- LaRhGe3 (I4mm), at the r2SCAN equilibrium geometry: HSE06 vF (Fermi-surface average) 7.48 ×10⁵ m/s
- SrAs3 (C2/m), DFT structure at the r2SCAN level, a axis longest and c shortest: r2SCAN with spin–orbit coupling (remark: without dispersion, so weakly bound layers or chains may lie too far apart; its Fermi surface is small, so slight doping could change this greatly) vF (Fermi-surface average) 3.43 ×10⁵ m/s
- MgGa2 (Pbam), r2SCAN cell and atomic positions, with b > a > c: r2SCAN with spin–orbit coupling vF (Fermi-surface average) 8.41 ×10⁵ m/s
- Lu4Ru7Ge6 (Im-3m), at the r2SCAN equilibrium geometry: HSE06 vF (Fermi-surface average) 3.52 ×10⁵ m/s
- SrSn4 (Cmcm), r2SCAN structure, axes a < c < b: PBEsol vF (Fermi-surface average) 8.39 ×10⁵ m/s
- A15 Zr3Au, at the r2SCAN equilibrium geometry: HSE06 vF (Fermi-surface average) 4.63 ×10⁵ m/s
- SrIrIn2 (Cmcm), geometry optimized at the r²SCAN level, axis convention a < c < b: r2SCAN vF (Fermi-surface average) 6.13 ×10⁵ m/s
- HgTaS2 (R-3m), at the r2SCAN equilibrium geometry: PBEsol (remark: without dispersion, so weakly bound layers or chains may lie too far apart; the lattice has imaginary phonons at 295 K in one or more functionals) vF (Fermi-surface average) 5.65 ×10⁵ m/s
- SrCu4As2 (R-3m), r2SCAN structure: HSE06 vF (Fermi-surface average) 6.00 ×10⁵ m/s
- Lu2Ni2In (Cmmm), r2SCAN cell and atomic positions, with b > a > c: LAK vF (Fermi-surface average) 6.19 ×10⁵ m/s
- Ti5Al2C3 MAX phase, at the r2SCAN equilibrium geometry: LAK vF (Fermi-surface average) 4.81 ×10⁵ m/s
- LaRhSi (P2_13), at the r2SCAN equilibrium geometry: LAK vF (Fermi-surface average) 4.09 ×10⁵ m/s
- LaIrIn5 (P4/mmm), r2SCAN structure: r2SCAN with spin–orbit coupling vF (Fermi-surface average) 7.77 ×10⁵ m/s
- Lu2Pt (Pnma), r2SCAN structure, axes b < a < c: r2SCAN vF (Fermi-surface average) 2.76 ×10⁵ m/s
- SrPtGe3 (I4mm), at the r2SCAN equilibrium geometry: r2SCAN vF (Fermi-surface average) 8.26 ×10⁵ m/s
- Pt2Ga (Pmma), r2SCAN structure, axes b < c < a: r2SCAN with spin–orbit coupling vF (Fermi-surface average) 2.89 ×10⁵ m/s